Computed values

tetragonal Pa2BaCs2O7 (space group I4/mmm) was studied in HSE06, where its theoretical band gap equals 4.89 eV.